Relaxed structures from a DFT study of interstitial Co in Ge4Se3S (P-1)

They can include metastable forms and reference structures, such as a clean host or a free molecule. Learned potentials proposed many of the starting structures, and made any amorphous part.

A periodic cell (CoGe32S8Se24, charge -1), relaxed in r2SCAN+rVV10 with forces of up to 0.15 eV/Å left:
65
Lattice="-11.7588 0.0165 -0.0215 3.5389 -2.9523 -10.8487 -3.7098 -11.5476 0.0072" pbc="T T T"
Ge -11.77 -13.413 -9.56
Ge -5.859 -13.446 -9.606
Ge -3.463 -10.499 -9.555
Ge -6.947 -7.676 -9.577
Ge 1.289 -4.767 -9.554
Ge -1.043 -7.668 -9.498
Ge -9.311 -10.572 -9.444
Ge -4.569 -4.768 -9.384
Se -8.364 -13.834 -9.263
Se -5.966 -10.886 -9.256
Se -2.512 -13.791 -9.229
Se -0.068 -10.913 -9.193
Se -9.443 -8.053 -9.212
Se -3.555 -7.927 -9.243
Se -1.241 -5.153 -9.229
Se -7.018 -5.132 -9.238
S -9.953 -5.134 -7.15
S -8.843 -10.955 -7.061
S -2.999 -10.881 -7.119
S -4.118 -5.1 -7.053
Se -1.743 -2.189 -7.051
Se -6.525 -7.987 -7.047
Se -0.635 -7.985 -6.992
Se -7.615 -2.21 -7.047
Ge -8.796 -13.353 -6.723
Ge -2.942 -13.283 -6.707
Ge -6.445 -10.541 -6.749
Ge -0.627 -10.533 -6.704
Ge -9.876 -7.527 -6.707
Ge -4.04 -7.517 -6.68
Ge -7.598 -4.745 -6.721
Ge -1.73 -4.713 -6.683
Ge -10.218 -9.808 -4.07
Ge -4.384 -9.73 -4.103
Ge -7.933 -6.944 -4.071
Ge -2.074 -6.842 -4.052
Ge -5.479 -3.963 -4.095
Ge -11.222 -3.875 -4.068
Ge -8.96 -1.155 -4.146
Ge -3.163 -1.151 -4.123
Se -4.343 -12.3 -3.868
Se -5.399 -6.571 -3.897
S -3.031 -3.563 -3.869
S -1.99 -9.272 -3.784
Se -11.284 -6.439 -3.847
S -7.85 -9.368 -3.741
S -8.839 -3.504 -3.665
Se -10.208 -12.354 -3.639
Se -4.858 -9.412 -1.653
Se -11.84 -3.546 -1.652
Se -9.509 -0.58 -1.672
Se -10.79 -9.287 -1.632
Se -8.342 -6.39 -1.597
Se -2.52 -6.378 -1.578
Se -5.533 -3.982 -1.593
Se -3.622 -0.73 -1.61
Ge -2.715 -3.817 -1.45
Ge -7.351 -9.759 -1.373
Ge -13.327 -9.61 -1.448
Ge -10.827 -6.764 -1.353
Ge -0.236 -1.039 -1.372
Ge -5.049 -6.734 -1.347
Ge -8.625 -3.766 -1.156
Ge -6.235 -0.935 -1.037
Co -6.779 -2.94 -0.017

A periodic cell (CoGe32S8Se24, atomic moments summing to 1.1 μB), relaxed in r2SCAN+rVV10 with forces of up to 0.25 eV/Å left:
65
Lattice="-11.7588 0.0165 -0.0215 3.5389 -2.9523 -10.8487 -3.7098 -11.5476 0.0072" pbc="T T T"
Ge -1.062 -7.642 -9.566
Ge -11.782 -13.39 -9.526
Ge -5.876 -13.438 -9.502
Ge -3.445 -10.586 -9.461
Ge -6.925 -7.652 -9.493
Ge -4.573 -4.746 -9.491
Ge -9.318 -10.556 -9.407
Ge 1.352 -4.793 -9.448
Se -3.556 -8.06 -9.305
Se -1.142 -5.132 -9.256
Se -8.383 -13.794 -9.198
Se -2.512 -13.806 -9.202
Se -5.967 -10.909 -9.216
Se -0.087 -10.88 -9.172
Se -9.428 -8.018 -9.185
Se -7.035 -5.111 -9.191
S -3.001 -10.897 -7.069
S -9.944 -5.105 -7.063
S -8.863 -10.907 -7.033
Se -6.506 -7.99 -6.994
Se -0.685 -7.948 -7.028
S -3.968 -5.27 -7.038
Se -7.654 -2.178 -7.02
Se -1.766 -2.22 -7
Ge -3.937 -7.643 -6.761
Ge -8.845 -13.313 -6.69
Ge -2.953 -13.311 -6.701
Ge -6.466 -10.533 -6.71
Ge -0.631 -10.489 -6.681
Ge -9.926 -7.502 -6.707
Ge -1.645 -4.78 -6.655
Ge -7.572 -4.696 -6.695
Co -3.603 -5.226 -4.748
Ge -5.614 -4.029 -4.382
Ge -7.977 -6.992 -4.229
Ge -3.079 -1.168 -4.171
Ge -8.996 -1.129 -4.151
Ge -10.286 -9.725 -4.134
Ge -4.401 -9.68 -4.105
Ge -2.067 -6.835 -3.973
Ge 0.376 -3.855 -4.049
Se -10.199 -12.241 -3.836
Se -4.286 -12.212 -3.82
S -7.895 -9.373 -3.817
S -2.02 -9.237 -3.78
Se -5.465 -6.553 -3.815
Se -11.34 -6.401 -3.836
S -8.952 -3.523 -3.809
S -2.746 -3.522 -3.72
Se -5.865 -3.614 -1.797
Se -8.368 -6.425 -1.723
Se -3.539 -0.682 -1.673
Se -9.422 -0.595 -1.652
Se -10.787 -9.309 -1.64
Se -4.916 -9.335 -1.612
Se -11.728 -3.522 -1.554
Se -2.471 -6.447 -1.5
Ge -8.393 -3.89 -1.466
Ge -7.439 -9.699 -1.428
Ge -13.297 -9.621 -1.419
Ge -10.849 -6.781 -1.336
Ge -4.992 -6.806 -1.254
Ge -2.498 -3.879 -1.338
Ge -6.009 -1.128 -1.344
Ge -0.149 -1.002 -1.309

A periodic cell (CoGe72S18Se54, charge +2, atomic moments summing to 1 μB), relaxed in r2SCAN+rVV10 with forces of up to 0.11 eV/Å left:
145
Lattice="7.2487 8.5952 -10.8559 7.1351 8.7137 10.8612 10.3895 -8.62 10.8881" pbc="T T T"
S 5.473 6.407 -7.027
Se 7.844 9.319 -7
Ge 10.373 9.708 -6.72
Ge 7.843 6.79 -6.648
Ge 13.425 4.629 -4.056
Ge 10.039 7.594 -4.096
Ge 12.378 10.402 -4.074
Ge 7.543 4.64 -4.045
Se 10.078 5.04 -3.805
S 12.434 7.976 -3.768
Se 9.05 10.815 -3.822
Se 4.708 2.158 -1.618
Se 10.585 2.166 -1.594
Se 7.122 5.079 -1.569
Se 13.003 5.093 -1.576
Se 9.527 7.938 -1.612
Se 11.969 10.859 -1.598
Ge 2.183 1.822 -1.404
Ge 8.052 1.846 -1.388
Ge 13.938 1.831 -1.387
Ge 6.994 7.625 -1.405
Ge 12.838 7.636 -1.404
Ge 11.735 13.405 -1.427
Ge 4.612 4.695 -1.326
Ge 10.491 4.706 -1.307
Ge 9.452 10.475 -1.322
Ge 16.726 6.827 1.325
Ge 6.07 1.048 1.376
Ge 11.916 1.063 1.398
Ge 17.789 1.063 1.387
Ge 8.486 3.918 1.446
Ge 10.876 6.805 1.384
Ge 14.382 3.901 1.466
Ge 13.35 9.658 1.481
Se 3.565 0.63 1.643
Se 9.426 0.678 1.647
Se 8.364 6.458 1.644
Ge 15.542 12.674 1.623
Se 15.284 0.685 1.686
Se 5.96 3.584 1.664
Se 11.845 3.582 1.682
Se 17.715 3.593 1.693
Se 14.233 6.45 1.658
Se 10.829 9.35 1.666
Se 16.728 9.431 1.685
Se 13.147 12.219 1.678
Se 15.543 15.118 1.69
S 4.14 -2.236 3.841
S 9.988 -2.227 3.823
S 3.053 3.532 3.805
S 8.922 3.556 3.825
S 14.805 3.561 3.84
Se 17.148 6.532 3.84
S 7.88 9.329 3.804
S 13.762 9.3 3.841
Se 10.161 12.253 3.843
Se 6.48 0.708 3.887
Se 12.382 0.667 3.938
Se 5.393 6.492 3.862
Se 11.273 6.471 3.896
Se 16.034 12.26 3.998
Ge 8.985 1.133 4.112
Ge 5.434 3.937 4.148
Ge 11.298 3.935 4.148
Ge 7.922 6.899 4.132
Ge 6.534 -1.854 4.17
Ge 12.378 -1.921 4.188
Ge 14.934 1.139 4.188
Ge 17.18 3.981 4.179
Ge 19.688 6.842 4.168
Ge 13.813 6.862 4.16
Ge 10.251 9.704 4.154
Ge 16.12 9.693 4.206
Ge 12.654 12.703 4.206
Ge 18.567 12.668 4.211
Ge 11.227 1.574 6.293
Ge 8.7 -1.024 6.729
Ge 13.46 4.731 6.744
Ge 12.077 -4.027 6.788
Ge 14.569 -1.034 6.776
Ge 16.915 1.777 6.776
Ge 19.33 4.743 6.77
Ge 7.559 4.795 6.781
Ge 9.896 7.567 6.811
Ge 15.76 7.581 6.806
Ge 21.644 7.566 6.789
Ge 12.38 10.53 6.762
Ge 18.257 10.528 6.79
Se 8.701 -3.559 7.042
S 11.102 -0.768 7.005
Se 13.633 2.185 6.998
Se 12.421 7.972 7.044
Se 14.603 -3.587 7.054
S 16.951 -0.654 7.104
Se 7.673 2.248 7.073
S 21.705 5.139 7.101
S 15.819 5.153 7.103
Se 18.289 7.974 7.052
S 14.76 10.918 7.105
S 20.639 10.918 7.113
S 9.941 5.115 7.167
Se 10.788 2.05 9.129
Se 6.985 5.164 9.23
Se 9.215 -6.437 9.257
Se 11.651 -3.574 9.27
Se 14.036 -0.688 9.26
Se 8.153 -0.635 9.261
Se 16.472 2.226 9.262
Se 12.895 5.095 9.27
Se 18.796 5.107 9.259
Se 9.449 7.983 9.279
Se 15.314 8.01 9.288
Se 21.215 8.004 9.282
Ge 11.513 -1.014 9.416
Ge 8.255 1.836 9.442
Ge 10.469 4.577 9.409
Ge 9.146 -3.912 9.541
Ge 13.953 1.842 9.526
Ge 16.287 4.754 9.466
Ge 18.704 7.64 9.544
Ge 6.92 7.685 9.502
Ge 12.799 7.663 9.543
Co 9.669 2.951 11.07
Ge 14.236 4.017 12.146
Ge 20.121 4.007 12.227
Ge 13.003 -4.718 12.331
Ge 15.385 -1.808 12.253
Ge 17.827 1.068 12.326
Ge 10.855 6.81 12.338
Ge 16.703 6.842 12.312
Ge 22.565 6.863 12.342
Ge 12.029 0.989 12.402
Se 12.877 -2.181 12.526
Se 15.305 0.733 12.538
Se 11.688 3.523 12.534
Se 17.629 3.611 12.507
Se 14.16 6.535 12.532
Se 20.039 6.542 12.553
S 12.414 0.676 14.748
Se 14.632 3.644 14.658
Ge 14.792 1.101 15.024
Ge 17.156 4.06 14.992
Ge 16.895 1.927 17.621
Se 16.925 -0.618 17.897
S 19.284 2.256 17.97

A periodic cell (CoGe32S8Se24, charge +2, atomic moments summing to 1 μB), relaxed in r2SCAN+rVV10 with forces of up to 0.19 eV/Å left:
65
Lattice="-11.7588 0.0165 -0.0215 3.5389 -2.9523 -10.8487 -3.7098 -11.5476 0.0072" pbc="T T T"
Ge -4.717 -4.682 -9.761
Ge -6.981 -7.707 -9.596
Ge -11.742 -13.48 -9.451
Ge -3.48 -10.531 -9.476
Ge -1.12 -7.68 -9.526
Ge 1.313 -4.829 -9.454
Ge -6.035 -13.45 -9.435
Se -7.171 -5.16 -9.359
Ge -9.299 -10.713 -9.347
Se -1.214 -5.141 -9.287
Se -2.507 -13.834 -9.239
Se -0.055 -10.973 -9.191
Se -5.994 -10.896 -9.22
Se -9.449 -8.153 -9.236
Se -3.609 -7.991 -9.216
Se -8.508 -13.882 -8.835
S -4.11 -5.061 -7.25
S -3.009 -10.932 -7.105
Se -6.54 -7.925 -7.067
S -10.066 -5.213 -7.116
Se -0.688 -8.012 -7.028
Se -1.758 -2.193 -7.001
S -8.733 -10.765 -6.853
Se -7.673 -2.341 -6.949
Ge -2.95 -13.335 -6.768
Ge -7.651 -4.838 -6.832
Ge -1.72 -4.728 -6.807
Ge -0.642 -10.54 -6.736
Ge -6.319 -10.412 -6.727
Ge -9.941 -7.584 -6.749
Ge -4.078 -7.474 -6.702
Co -5.353 -3.24 -6.636
Ge -8.603 -12.746 -5.692
Ge -9.001 -1.316 -4.463
Ge -5.287 -4.015 -4.316
Ge -4.4 -9.675 -4.159
Ge -7.961 -6.874 -4.191
Ge -2.044 -6.937 -4.167
Ge 0.424 -4.028 -4.204
Ge -10.284 -9.542 -4.136
Se -4.335 -12.252 -3.864
Se -10.246 -12.126 -3.857
Se -11.283 -6.527 -3.853
Se -5.384 -6.457 -3.935
S -8.934 -3.665 -3.909
Ge -3.003 -1.208 -3.937
S -7.886 -9.275 -3.794
S -2.021 -9.346 -3.808
S -2.988 -3.557 -3.795
Se -5.975 -3.561 -1.917
Se -9.424 -0.699 -1.791
Se -4.937 -9.288 -1.671
Se -8.363 -6.444 -1.669
Se -11.815 -3.593 -1.711
Se -10.814 -9.367 -1.63
Se -2.468 -6.481 -1.647
Se -3.567 -0.63 -1.615
Ge -13.339 -9.733 -1.466
Ge -8.497 -3.906 -1.533
Ge -7.448 -9.583 -1.427
Ge -4.972 -6.765 -1.357
Ge -6.044 -1.09 -1.353
Ge -10.868 -6.826 -1.332
Ge -2.545 -3.972 -1.34
Ge -0.114 -1.106 -1.282

A periodic cell (CoGe32S8Se24, charge +3), relaxed in HSE06:
65
Lattice="-11.7588 0.0165 -0.0215 3.5389 -2.9523 -10.8487 -3.7098 -11.5476 0.0072" pbc="T T T"
Ge -11.833 -13.365 -9.618
Ge -6.017 -13.373 -9.544
Ge -3.508 -10.631 -9.509
Ge -0.975 -7.669 -9.534
Ge -6.986 -7.628 -9.476
Se -2.576 -13.776 -9.357
Ge -9.344 -10.475 -9.39
Ge 1.368 -4.759 -9.418
Ge -4.504 -4.695 -9.389
Se -7.008 -5.098 -9.316
Se -6.039 -10.868 -9.221
Se -0.11 -10.87 -9.215
Se -3.513 -8.073 -9.21
Se -1.124 -5.135 -9.222
Se -8.486 -13.738 -9.102
Se -9.473 -7.926 -9.117
S -3.034 -10.983 -7.103
Se -7.78 -2.286 -7.062
Ge -3.057 -13.3 -6.995
S -8.937 -10.831 -7.008
Se -0.709 -8.018 -7.006
Se -6.567 -7.926 -6.998
S -4.061 -5.103 -7.035
S -9.845 -4.899 -7.005
Se -1.753 -2.204 -7.036
Ge -7.411 -4.801 -6.839
Ge -0.622 -10.567 -6.745
Ge -6.533 -10.481 -6.711
Ge -1.673 -4.776 -6.75
Ge -9.994 -7.468 -6.569
Ge -4.087 -7.473 -6.616
Ge -8.927 -13.206 -6.535
Co -9.679 -2.96 -5.664
Ge -10.285 -9.708 -4.191
Ge -3.146 -1.175 -4.17
Ge -4.458 -9.683 -4.123
Ge -7.916 -6.918 -4.116
Ge -2.116 -6.853 -4.117
Ge -5.43 -3.98 -4.11
Ge -10.97 -4.013 -4
Ge -8.866 -1.478 -4.018
Se -10.256 -12.301 -3.888
Se -4.401 -12.215 -3.891
Se -5.384 -6.517 -3.875
Se -11.264 -6.417 -3.906
S -7.917 -9.355 -3.822
S -2.056 -9.269 -3.834
S -8.613 -3.811 -3.786
S -3.023 -3.581 -3.821
Se -11.788 -3.53 -1.777
Se -9.51 -0.692 -1.817
Se -10.848 -9.328 -1.72
Se -3.607 -0.701 -1.699
Se -4.959 -9.351 -1.644
Se -8.296 -6.599 -1.565
Se -2.47 -6.46 -1.623
Se -5.792 -3.65 -1.561
Ge -13.356 -9.662 -1.549
Ge -7.491 -9.7 -1.454
Ge -2.605 -3.919 -1.484
Ge -0.247 -1.023 -1.452
Ge -4.983 -6.831 -1.351
Ge -10.821 -6.823 -1.311
Ge -6.045 -1.146 -1.287
Ge -8.124 -4.232 -0.67

A periodic cell (CoGe32S8Se24, charge +2, net moment 1 μB), relaxed in HSE06:
65
Lattice="-11.7588 0.0165 -0.0215 3.5389 -2.9523 -10.8487 -3.7098 -11.5476 0.0072" pbc="T T T"
Ge -11.8 -13.387 -9.631
Ge -6.006 -13.376 -9.58
Ge -3.516 -10.607 -9.538
Ge -1.002 -7.676 -9.535
Ge -6.971 -7.648 -9.485
Ge 1.375 -4.811 -9.467
Se -2.552 -13.805 -9.393
Ge -9.345 -10.519 -9.43
Ge -4.509 -4.723 -9.418
Se -7.006 -5.126 -9.28
Se -6.036 -10.869 -9.222
Se -0.108 -10.899 -9.217
Se -3.54 -8.058 -9.225
Se -9.466 -7.976 -9.173
Se -1.124 -5.151 -9.205
Se -8.468 -13.764 -9.145
S -3.036 -10.986 -7.144
S -4.048 -5.102 -7.058
S -9.865 -5.042 -7.094
Se -7.725 -2.263 -7.1
Se -1.771 -2.2 -7.08
Ge -3.074 -13.305 -7.05
S -8.93 -10.855 -7.046
Se -0.684 -8.021 -7.019
Se -6.562 -7.937 -7.004
Ge -7.469 -4.79 -6.81
Ge -0.628 -10.578 -6.747
Ge -6.533 -10.497 -6.704
Ge -9.939 -7.51 -6.656
Ge -1.657 -4.762 -6.733
Ge -8.906 -13.242 -6.609
Ge -4.074 -7.472 -6.631
Co -9.738 -2.946 -5.686
Ge -10.267 -9.728 -4.152
Ge -4.417 -9.707 -4.116
Ge -7.927 -6.888 -4.119
Ge -2.068 -6.914 -4.105
Ge -5.468 -3.953 -4.097
Ge -3.144 -1.154 -4.133
Ge -11.098 -4.004 -3.994
Ge -8.958 -1.243 -4.023
Se -5.396 -6.496 -3.866
Se -10.227 -12.298 -3.848
Se -4.369 -12.233 -3.839
S -7.901 -9.328 -3.812
S -2.025 -9.323 -3.783
Se -11.259 -6.463 -3.85
S -3.054 -3.559 -3.794
S -8.739 -3.666 -3.739
Se -10.808 -9.342 -1.671
Se -4.938 -9.339 -1.653
Se -11.809 -3.549 -1.699
Se -9.467 -0.673 -1.661
Se -3.587 -0.67 -1.675
Se -8.297 -6.568 -1.575
Se -2.471 -6.435 -1.631
Se -5.82 -3.623 -1.56
Ge -13.325 -9.666 -1.458
Ge -2.613 -3.9 -1.451
Ge -7.469 -9.677 -1.447
Ge -4.976 -6.821 -1.361
Ge -0.212 -1.036 -1.381
Ge -10.821 -6.832 -1.3
Ge -6.045 -1.096 -1.32
Ge -8.156 -4.195 -0.718

A periodic cell (CoGe32S8Se24, charge +2, net moment 3 μB), relaxed in HSE06:
65
Lattice="-11.7588 0.0165 -0.0215 3.5389 -2.9523 -10.8487 -3.7098 -11.5476 0.0072" pbc="T T T"
Ge -11.833 -13.37 -9.645
Ge -5.986 -13.364 -9.62
Ge -3.529 -10.571 -9.557
Ge -1.012 -7.643 -9.553
Ge -6.967 -7.684 -9.517
Ge 1.343 -4.75 -9.479
Ge -4.485 -4.734 -9.452
Ge -9.353 -10.531 -9.437
Se -6.991 -5.146 -9.35
Se -2.575 -13.768 -9.322
Se -8.446 -13.767 -9.185
Se -6.043 -10.856 -9.243
Se -0.12 -10.897 -9.202
Se -9.461 -7.991 -9.175
Se -3.549 -8.021 -9.249
Se -1.139 -5.12 -9.19
S -8.902 -10.882 -7.055
S -3.06 -10.888 -7.133
S -9.805 -5.084 -7.112
S -4.072 -5.099 -7.076
Se -7.625 -2.305 -7.133
Se -1.822 -2.177 -7.076
Ge -3.142 -13.198 -6.955
Se -0.69 -8.012 -7.025
Se -6.558 -7.947 -7.019
Ge -7.348 -4.873 -6.89
Ge -0.639 -10.556 -6.726
Ge -6.513 -10.505 -6.726
Ge -9.94 -7.563 -6.662
Ge -4.07 -7.478 -6.67
Ge -1.69 -4.733 -6.714
Ge -8.824 -13.264 -6.65
Co -9.613 -3.063 -5.806
Ge -10.236 -9.731 -4.115
Ge -4.377 -9.719 -4.103
Ge -7.915 -6.908 -4.106
Ge -2.042 -6.938 -4.094
Ge -5.463 -3.962 -4.091
Ge -3.128 -1.165 -4.128
Ge -11.339 -3.999 -4.008
Ge -8.965 -1.159 -4.016
Se -4.331 -12.26 -3.858
Se -5.389 -6.51 -3.86
Se -10.197 -12.284 -3.813
S -7.871 -9.331 -3.796
S -1.992 -9.338 -3.758
Se -11.265 -6.499 -3.815
S -3.07 -3.566 -3.783
S -8.943 -3.574 -3.665
Se -3.553 -0.681 -1.652
Se -10.802 -9.37 -1.64
Se -4.915 -9.364 -1.633
Se -8.307 -6.553 -1.58
Se -2.477 -6.453 -1.614
Se -11.862 -3.553 -1.626
Se -5.839 -3.63 -1.565
Se -9.472 -0.652 -1.629
Ge -13.326 -9.665 -1.418
Ge -7.437 -9.688 -1.425
Ge -4.968 -6.837 -1.355
Ge -2.637 -3.918 -1.418
Ge -0.223 -1.029 -1.382
Ge -10.831 -6.854 -1.289
Ge -6.022 -1.098 -1.307
Ge -8.195 -4.161 -0.802

A periodic cell (CoGe32S8Se24, charge +1, net moment 2 μB), relaxed in HSE06:
65
Lattice="-11.7588 0.0165 -0.0215 3.5389 -2.9523 -10.8487 -3.7098 -11.5476 0.0072" pbc="T T T"
Ge -3.595 -10.454 -9.677
Ge -5.9 -13.406 -9.562
Ge -1.096 -7.637 -9.583
Ge -11.726 -13.445 -9.518
Ge -6.954 -7.666 -9.538
Ge -9.321 -10.564 -9.448
Ge -4.494 -4.793 -9.443
Ge 1.389 -4.818 -9.434
Se -6.071 -10.876 -9.294
Se -3.618 -7.954 -9.294
Se -8.368 -13.802 -9.213
Se -2.469 -13.821 -9.244
Se -0.102 -10.927 -9.244
Se -9.456 -8.032 -9.248
Se -7.016 -5.145 -9.23
Se -1.134 -5.123 -9.226
S -3.134 -10.834 -7.275
S -8.892 -10.924 -7.091
Se -0.67 -7.983 -7.06
S -9.921 -5.143 -7.097
S -4.048 -5.149 -7.075
Se -1.733 -2.198 -7.052
Se -6.536 -7.988 -7.039
Se -7.594 -2.226 -7.036
Ge -2.977 -13.247 -6.856
Ge -0.69 -10.487 -6.864
Ge -6.49 -10.53 -6.784
Ge -9.885 -7.55 -6.76
Ge -4.01 -7.573 -6.773
Ge -7.533 -4.76 -6.762
Ge -8.808 -13.331 -6.74
Ge -1.678 -4.753 -6.745
Co -2.226 -11.501 -5.122
Ge -7.9 -6.96 -4.162
Ge -2.011 -6.979 -4.193
Ge -3.078 -1.2 -4.186
Ge -10.244 -9.761 -4.142
Ge -4.48 -9.692 -4.055
Ge -5.408 -3.983 -4.143
Ge -11.272 -3.937 -4.143
Se -11.256 -6.488 -3.87
Se -5.386 -6.529 -3.852
Ge -8.834 -1.241 -3.869
Se -10.113 -12.314 -3.781
Se -4.271 -12.219 -3.759
S -7.876 -9.367 -3.798
S -2.071 -9.438 -3.766
S -3.018 -3.6 -3.817
S -8.863 -3.58 -3.727
Se -10.788 -9.36 -1.672
Se -8.349 -6.489 -1.655
Se -2.461 -6.5 -1.696
Se -11.812 -3.598 -1.669
Se -3.475 -0.713 -1.676
Se -4.931 -9.337 -1.585
Se -5.89 -3.626 -1.635
Se -9.359 -0.717 -1.483
Ge -13.281 -9.719 -1.402
Ge -7.434 -9.73 -1.425
Ge -10.866 -6.833 -1.357
Ge -4.968 -6.811 -1.352
Ge -2.577 -3.966 -1.449
Ge -8.409 -3.969 -1.343
Ge -5.94 -1.113 -1.273
Ge -0.111 -1.109 -1.252

A periodic cell (CoGe32S8Se24, net moment 1 μB), relaxed in HSE06:
65
Lattice="-11.7588 0.0165 -0.0215 3.5389 -2.9523 -10.8487 -3.7098 -11.5476 0.0072" pbc="T T T"
Ge -6.914 -7.685 -9.552
Ge -1.08 -7.581 -9.58
Ge -11.767 -13.42 -9.497
Ge -5.839 -13.429 -9.491
Ge -9.329 -10.598 -9.451
Ge -3.46 -10.513 -9.399
Ge -4.467 -4.793 -9.44
Ge 1.383 -4.775 -9.437
Se -5.988 -10.898 -9.262
Se -9.414 -8.07 -9.267
Se -3.586 -7.939 -9.317
Se -6.994 -5.157 -9.255
Se -8.333 -13.793 -9.24
Se -0.124 -10.897 -9.23
Se -1.142 -5.069 -9.222
Se -2.472 -13.802 -9.083
S -8.862 -10.943 -7.1
Se -6.487 -8.021 -7.051
Se -0.594 -7.9 -7.071
S -9.859 -5.198 -7.118
S -4.082 -5.103 -7.097
S -3.149 -10.379 -7.044
Se -7.564 -2.249 -7.039
Se -1.702 -2.194 -6.979
Ge -8.773 -13.353 -6.772
Ge -6.459 -10.554 -6.788
Ge -0.712 -10.388 -6.827
Ge -9.817 -7.575 -6.793
Ge -3.951 -7.605 -6.787
Ge -7.484 -4.787 -6.786
Ge -1.731 -4.719 -6.731
Ge 0.846 -2.192 -6.556
Co -2.394 -11.687 -5.366
Ge -3.071 -1.233 -4.273
Ge -10.273 -9.723 -4.157
Ge -7.904 -6.955 -4.17
Ge -2.03 -6.979 -4.186
Ge -5.404 -3.996 -4.17
Ge -4.469 -9.705 -4.071
Ge 0.432 -3.968 -4.125
Ge -8.924 -1.207 -3.967
Se -11.265 -6.511 -3.887
Se -10.199 -12.289 -3.827
Se -4.303 -12.242 -3.779
S -7.895 -9.355 -3.808
S -2.054 -9.433 -3.799
Se -5.386 -6.528 -3.828
S -8.93 -3.557 -3.78
S -3.017 -3.621 -3.827
Se -10.801 -9.353 -1.677
Se -8.357 -6.469 -1.678
Se -2.464 -6.491 -1.675
Se -5.934 -3.608 -1.676
Se -3.522 -0.703 -1.73
Se -4.934 -9.358 -1.591
Se -11.839 -3.581 -1.626
Se -9.408 -0.694 -1.562
Ge -13.307 -9.693 -1.441
Ge -7.449 -9.733 -1.438
Ge -10.864 -6.825 -1.381
Ge -8.452 -3.954 -1.399
Ge -2.595 -3.952 -1.44
Ge -4.967 -6.822 -1.322
Ge -5.987 -1.092 -1.329
Ge -0.15 -1.087 -1.256

A periodic cell (CoGe32S8Se24, charge -1), relaxed in HSE06:
65
Lattice="-11.7588 0.0165 -0.0215 3.5389 -2.9523 -10.8487 -3.7098 -11.5476 0.0072" pbc="T T T"
Ge -11.789 -13.382 -9.514
Ge -5.852 -13.429 -9.478
Ge -6.92 -7.722 -9.49
Ge -1.053 -7.656 -9.472
Ge -9.392 -10.616 -9.386
Ge -4.457 -4.806 -9.375
Ge 1.371 -4.733 -9.381
Se -5.998 -10.906 -9.304
Ge -3.425 -10.567 -9.272
Se -3.566 -7.982 -9.321
Se -8.346 -13.798 -9.242
Se -9.437 -8.063 -9.235
Se -6.992 -5.184 -9.227
Se -1.134 -5.115 -9.19
Se -2.479 -13.756 -9.044
Se -0.177 -10.923 -9.049
S -8.865 -10.949 -7.085
S -9.907 -5.186 -7.078
S -4.072 -5.12 -7.061
Se -6.438 -8.078 -7.006
Se -0.653 -8.064 -6.972
Se -7.572 -2.263 -7.044
Se -1.669 -2.178 -6.97
S -3.568 -10.433 -6.928
Ge -8.774 -13.317 -6.781
Ge -6.295 -10.625 -6.791
Ge -3.892 -7.772 -6.799
Ge -9.907 -7.589 -6.759
Ge -7.523 -4.791 -6.766
Ge -1.744 -4.72 -6.723
Ge -12.152 -10.665 -6.504
Ge 0.96 -1.956 -6.477
Co -2.334 -11.451 -5.472
Ge -3.035 -1.242 -4.356
Ge -10.222 -9.716 -4.251
Ge -1.983 -6.998 -4.309
Ge -7.87 -6.955 -4.203
Ge -5.392 -4.009 -4.206
Ge 0.4 -3.927 -4.205
Ge -4.472 -9.71 -4.078
Ge -8.987 -1.09 -4.04
Se -10.24 -12.25 -3.895
S -2.052 -9.478 -3.897
Se -11.252 -6.494 -3.916
S -3.015 -3.625 -3.853
S -8.99 -3.447 -3.863
Se -4.239 -12.242 -3.849
S -7.829 -9.334 -3.795
Se -5.369 -6.525 -3.814
Se -3.539 -0.698 -1.774
Se -10.814 -9.34 -1.727
Se -2.453 -6.503 -1.716
Se -8.38 -6.411 -1.722
Se -11.854 -3.567 -1.67
Se -5.965 -3.577 -1.719
Se -4.911 -9.362 -1.569
Se -9.433 -0.651 -1.623
Ge -13.309 -9.649 -1.507
Ge -2.603 -3.971 -1.463
Ge -8.485 -3.894 -1.47
Ge -7.436 -9.734 -1.436
Ge -10.885 -6.816 -1.413
Ge -6.007 -1.066 -1.377
Ge -4.936 -6.822 -1.305
Ge -0.173 -1.078 -1.306
